First-principles data

DFT (r2SCAN) gives ZrTiNSe [P$\bar{6}$m2] a phonon-limited resistivity at 300 K of 31 μΩ cm.
DFT-PBEsol predicts that CuRh$_{2}$ [P$\bar{3}$m1] (using the IrRh$_{2}$ cell parameters) has a phonon-limited resistivity at 300 K of 8 μΩ cm.